DFT results

the reaction CH3C(CH2)CC(CH2)CH3* → CH3C(CH)CC(CH2)CH3* + H* on Ru(10-11); optB88-vdW//rev-vdW-DF2 (remark: the same calculation in rev-vdW-DF2 missed its lab check); Ea from the adsorbed reactant 0.27 eV